Simulation summary

strontium indium tungsten telluride SrIn2WTe6 (No. 1) by DFT (r2SCAN) → mass density 5.96 g/cm³, ΔE vs. competing phases 53 meV/atom, crystal binding energy relative to isolated atoms 3.44 eV atom⁻¹, DOS at the Fermi level 0.14 per eV per atom
Mg6HgO8 (Fm-3m) by DFT (r2SCAN) → mass density 5.04 g/cm³, ΔE vs. competing phases 179 meV/atom, crystal binding energy relative to isolated atoms 4.49 eV atom⁻¹
gallium (No. 94), non-spin-polarized by DFT (r2SCAN) → mass density 5.94 g/cm³, crystal binding energy relative to isolated atoms 2.83 eV atom⁻¹, DOS at the Fermi level 0.158 per eV per atom [experimental value: Ga (Cmce): cohesive energy = 276 kJ/mol, or 2.86 eV per atom (heat of atomization); Ga (α, Cmce): density = 5.9 g/cm³]
palladium phosphide PdP (No. 62), non-spin-polarized by r2SCAN+rVV10 → mass density 7.86 g/cm³, crystal binding energy relative to isolated atoms 4.27 eV atom⁻¹, DOS at the Fermi level 0.322 per eV per atom
HfTa2Sn3 intermetallic (No. 12) by DFT (r2SCAN) → mass density 11.81 g/cm³, ΔE vs. competing phases -16 meV/atom, crystal binding energy relative to isolated atoms 5.53 eV atom⁻¹, DOS at the Fermi level 0.21 per eV per atom
Na6Li2Co5MnW6O28 (No. 8) by r2SCAN+U → mass density 5.31 g/cm³, ΔE vs. competing phases 88 meV/atom
AgGeF3 (No. 14) by DFT (r2SCAN) → mass density 4.84 g/cm³, ΔE vs. competing phases 23 meV/atom, crystal binding energy relative to isolated atoms 3.80 eV atom⁻¹
SrO2 (C2) by DFT (r2SCAN) → mass density 4.31 g/cm³, crystal binding energy relative to isolated atoms 4.36 eV atom⁻¹ [experimental value: SrO2 (I4/mmm): density = 4.78 g/cm³]
cupric oxide (No. 66) by DFT (r2SCAN) → mass density 6.77 g/cm³, ΔE vs. competing phases 98 meV/atom, crystal binding energy relative to isolated atoms 4.04 eV atom⁻¹ [experimental value: CuO (C2/c): cohesive energy = 744.8 kJ/mol (standard enthalpy of atomisation at 298 K); CuO (tenorite, C2/c): density = 6.4 g/cm³]
V(AsO4)F (C2/c) by r2SCAN+U+rVV10 → mass density 3.91 g/cm³, ΔE vs. competing phases 23 meV/atom
Sr2GeO3 (No. 143) by DFT (r2SCAN) → mass density 4.95 g/cm³, ΔE vs. competing phases 46 meV/atom, crystal binding energy relative to isolated atoms 5.21 eV atom⁻¹
β-calcium tetraborate by DFT (r2SCAN) → mass density 3.35 g/cm³, ΔE vs. competing phases 6 meV/atom, crystal binding energy relative to isolated atoms 6.69 eV atom⁻¹